DFT results

compound, system, theory, remark, final-state Zn–N bond length (new bond) [Å], final-state C–Al bond length (new bond) [Å]
bare (11-20) face of AlN, "reaction Zn(C2H5)2(g) → ZnC2H5* + C2H5* (dissociative adsorption; ZnC2H5 goes to the N atom and C2H5 to the Al atom) at two bonded surface atoms (bare Al and bare N), 1.07 nm² surface cell", r²SCAN+rVV10, the path is probably at a poor site, 1.86, 1.99